Calculated properties

Compound & Space group & Functional & Remark & Result \\
\hline
TiP$_{2}$S$_{6}$ & Fdd2 & r2SCAN meta-GGA & - & Ti 3d electron count per atom (filled states) 2.6; centre of gravity of the occupied Ti 3d states with respect to the top of the valence band -2.38 eV; P 3p electron count per atom (filled states) 2.9; S 3p electron count per atom (filled states) 4.5; centre of gravity of the occupied S 3p states with respect to the top of the valence band -2.24 eV \\
scandium gallium silicide Sc$_{3}$Ga$_{3}$Si & Imm2 & r2SCAN meta-GGA & - & cell volume per atom 19 Å3/atom \\
barium silver niobium oxide Ba$_{3}$AgNb$_{2}$O$_{9}$ & C2/m & HSE06 hybrid DFT & - & theoretical energy band gap 2.1 eV \\
Ag$_{3}$PTe$_{4}$ & Pmn2$_{1}$ & r2SCAN+rVV10 & - & average electron effective mass 0.12 m_0 \\
La2Co2Ga & Immm & r2SCAN meta-GGA & metallic, and in good metals electrons carry most of the heat & B/G 3.93; longitudinal sound velocity 3.20 km s⁻¹; transverse speed of sound 1.40 km s⁻¹; average acoustic velocity 1.58 km s⁻¹; T$_{Debye}$ 170 K; κ$_{L}$,min 0.44 W/(m·K) \\
Ca$_{3}$Ag$_{2}$Al$_{4}$ intermetallic & C2/m & r2SCAN meta-GGA & - & Drude plasma energy ħΩ_p 3.57 eV; v$_{F}$,rms 5.22 ×10⁵ m/s; bulk resistivity × electron mean free path 21.6 ×10⁻¹⁶ Ω m²; min. plasma freq. 2.81 eV; ħω_p (max) 4.28 eV; ρ × λ (best axis) 15.3 ×10⁻¹⁶ Ω m² \\
BaMn$_{3}$(P$_{2}$O$_{7}$)$_{2}$ & P2$_{1}$/c & r2SCAN + SOC & - & magnetocrystalline anisotropy constant 0.036 MJ/m³; magnetic anisotropy energy (MAE) 0.021 meV per magnetic atom; spin contribution to the magnetization 0.21 T \\
NaCaHgBi intermetallic & F$\bar{4}$3m & r2SCAN + SOC & - & spin-splitting energy ΔE (VB) 21 meV; coefficient α of the SOC-induced valence-band spin splitting 1.8 eV Å; conduction-electron spin splitting 5 meV; conduction band spin splitting parameter α$_{c}$ 0.69 eV Å \\
MnPd$_{6}$Al$_{5}$ intermetallic & Cmmm & r2SCAN meta-GGA & - & NN Pd–Al separation 2.61 angstrom; NN Mn–Pd separation 2.68 angstrom \\
V$_{4}$GaC$_{2}$Sb & P$\bar{6}$m2 & r2SCAN meta-GGA & - & C 2p electron count per atom (filled states) 3.3; centre of gravity of the occupied C 2p states with respect to the Fermi energy -4.48 eV; Sb 5s electron count per atom (filled states) 1.6; centre of gravity of the occupied Sb 5s states with respect to the Fermi energy -10.32 eV; Sb 5p electron count per atom (filled states) 3.4 \\
C$_{6}$H$_{16}$FeN$_{2}$O$_{6}$P$_{2}$ & P$\bar{1}$ & r2SCAN+rVV10 & - & average N Bader charge -0.09 e; average H Bader charge 0.21 e; average Fe Bader charge 0.74 e; average C Bader charge -0.24 e; average P Bader charge 1.65 e; average O Bader charge -0.97 e \\
Y5In & P4/mmm & r2SCAN meta-GGA & - & wavelength at the reflectance minimum 520 nm; reflectivity at the dip wavelength 45 % \\
TaPd$_{2}$Zn intermetallic & P4/mmm & r2SCAN meta-GGA & - & ε″ (interband, 3 eV) 10; ε″ (interband, 5 eV) 9.9 \\
rubidium copper thorium telluride Rb$_{2}$Cu$_{2}$ThTe$_{4}$ & C2/m & r2SCAN+rVV10 & - & elastic shear modulus 16.2 GPa; Young's modulus 41.6 GPa; Poisson ratio 0.28; ρ$_{calc}$ 6.01 g/cc; K 31.6 GPa; universal elastic anisotropy index 0.58 \\
Mg2Au2In & P4/mbm & r2SCAN meta-GGA & - & unscreened free-carrier plasma energy ħω_p 6.89 eV; lowest unscreened intraband plasma energy over electric-field directions 6.73 eV; ħω of the lowest plasmon 9.81 eV; −ε′/ε″ (633 nm) 1.9; solar absorptivity of the opaque material 15 %; visible light transmittance of a 10 nm film 23 % \\
AcMo(BO$_{3}$)$_{2}$ & R$\bar{3}$ & r2SCAN+U & - & actinium electric field gradient (V$_{zz}$) -15.6 ×10²¹ V/m²; Ac-site field-gradient asymmetry parameter 0.00; molybdenum electric field gradient (V$_{zz}$) -1.28 ×10²¹ V/m²; Mo-site field-gradient asymmetry parameter 0.00; absolute value of the nuclear quadrupole coupling constant of molybdenum 0.683 MHz; highest pure quadrupole resonance frequency of molybdenum 0.205 MHz \\
Cs3AlO3 & P21/c & r2SCAN meta-GGA & - & Bader volume averaged over Cs sites 35.1 Å^3; Bader volume averaged over Al sites 3.6 Å^3; Bader volume averaged over O sites 18.9 Å^3 \\
HfZr2Pt2 & P4/mbm & r2SCAN meta-GGA & - & Bader volume averaged over Hf sites 19.1 Å^3; Bader volume averaged over Zr sites 14.1 Å^3; Bader volume averaged over Pt sites 25.8 Å^3 \\
strontium platinum fluoride SrPtF$_{6}$ & R$\bar{3}$m & r2SCAN shifted to the HSE06 gap & - & long-wavelength index of refraction 1.67; high-frequency relative permittivity 2.78; RI at 589 nm 1.69; optical birefringence (λ → ∞) 0.083; birefringence at 589 nm 0.088; constringence 49 \\
CuRhGeS4 & Imma & r2SCAN meta-GGA & - & B/G 1.83; longitudinal sound velocity 6.03 km s⁻¹; transverse speed of sound 3.39 km s⁻¹; average acoustic velocity 3.77 km s⁻¹; T$_{Debye}$ 434 K; κ$_{L}$,min 1.1 W/(m·K) \\
Fe$_{2}$IrPd intermetallic & P4/mmm & r2SCAN meta-GGA & - & average imaginary part of the interband relative permittivity (800–2500 nm) 41 \\
K$_{5}$BrO$_{6}$ & C2/m & r2SCAN shifted to the HSE06 gap & - & theoretical E$_{onset}$ − E$_{g}$ 0.74 eV; direct optical absorption onset E$_{onset}$ at 10 μm⁻¹ 3.86 eV; α at 589 nm (direct transitions only) 0.00 per μm; limiting efficiency of a 0.5-micrometre-thick solar cell based on the direct absorption spectrum 3.0 % \\
C4H3BF2LiNO4 & Pnma & r2SCAN+rVV10 & - & electron effective mass along b 13 m_0; m$_{e}$*[100] 13 m_0 \\
CaMg(HAsO$_{4}$)$_{2}$·2H$_{2}$O & P$\bar{1}$ & r2SCAN+rVV10 & - & average Ca Bader charge 1.65 e; average Mg Bader charge 1.78 e; average H Bader charge 0.64 e; average As Bader charge 2.84 e; average O Bader charge -1.29 e \\
Sr$_{3}$LaZnRuO$_{8}$ & Amm2 & r2SCAN shifted to the HSE06 gap & - & theoretical E$_{onset}$ − E$_{g}$ 0.13 eV; direct optical absorption onset E$_{onset}$ at 10 μm⁻¹ 2.93 eV; α at 589 nm (direct transitions only) 0.00 per μm; limiting efficiency of a 0.5-micrometre-thick solar cell based on the direct absorption spectrum 8.7 % \\
Ru2MoGe & P4/mmm & r2SCAN meta-GGA & - & Ru 4d PDOS at E$_{F}$ (states/eV/Ru atom) 0.59; Mo 4d PDOS at E$_{F}$ (states/eV/Mo atom) 0.96; Ge 4s PDOS at E$_{F}$ (states/eV/Ge atom) 0.074; Ge 4p PDOS at E$_{F}$ (states/eV/Ge atom) 0.11 \\
ytterbium manganese germanide YbMnGe & P$\bar{6}$2m & r2SCAN meta-GGA & - & manganese electric field gradient (V$_{zz}$) 3.21 ×10²¹ V/m²; Mn-site field-gradient asymmetry parameter 0.79; absolute value of the nuclear quadrupole coupling constant of manganese 25.6 MHz; highest pure quadrupole resonance frequency of manganese 7.02 MHz \\
Rb2CrSe3 & Cmcm & r2SCAN+rVV10 & - & Drude plasma energy ħΩ_p 1.05 eV; v$_{F}$,rms 1.89 ×10⁵ m/s; bulk resistivity × electron mean free path 90.4 ×10⁻¹⁶ Ω m²; min. plasma freq. 0.68 eV; ħω_p (max) 1.44 eV; ρ × λ (best axis) 51.7 ×10⁻¹⁶ Ω m² \\
Cs$_{2}$NaBrF$_{6}$ & I4/mmm & r2SCAN meta-GGA & - & ΔE$_{f}$ -2.2 eV atom⁻¹ \\
Sc$_{3}$Ir$_{4}$Al intermetallic & Pmmm & r2SCAN meta-GGA & - & Bader volume averaged over Sc sites 9.1 Å^3; Bader volume averaged over Ir sites 23.3 Å^3; Bader volume averaged over Al sites 5.4 Å^3 \\
FePt$_{12}$Sn$_{3}$ intermetallic & P4/mmm & r2SCAN meta-GGA & - & Sn 5p electron count per atom (filled states) 2.5; centre of gravity of the occupied Sn 5p states with respect to the Fermi energy -5.43 eV \\
Rb2CN2 & C2/m & r2SCAN meta-GGA & - & n-type DOS effective mass 0.61 m_0; effective conduction band density of states (300 K) 1.2e+19 cm^-3; energy of the next conduction band above the lowest one 1.02 eV; effective mass of a hole (m*$_{h}$) 3.1 m_0; hole DOS effective mass 9.2 m_0; effective density of states in the valence band at 300 K 7e+20 cm^-3 \\